Calculations on SrMgAg5 [I-4m2] (-1.5% uniaxial strain along [001]) with r2SCAN yield a lowest optical-branch frequency at the BZ center (negative for an imaginary mode) of 66.44 cm-1.